Calculated properties

[r²SCAN+rVV10] β-Si3N4(0001) with 6.0 NH2 and 6.0 NH per nm², band of the Si-N stretch of NH2 bonded to Si (mixed with the motion of the slab's own bonds; one mode per cell) at the reacting site before the step Mo(CO)6 → Mo(CO)5* + CO, 1.5 nm² cell (remark: not checked against measurements): infrared intensity per cell for polarization perpendicular to the surface = 21 km/mol
[DFT (PBEsol)] SiO2(101) (α-cristobalite, 4.9 single silanols/nm²), band of the torsion of OH bonded to Hf (one mode per cell) at the reacting site before the step Hf-O-H* + HfCl4 → Hf-O-HfCl3* + HCl (earlier: HfCl4 binds at O-H and loses Cl as HCl, then H2O replaces the grafted group's Cl with OH, releasing HCl (three times)), computational cell 1.6 nm² in area (remark: not checked against measurements; less sure, as it couples to atoms that were held): infrared intensity per cell for polarization perpendicular to the surface = 11 km/mol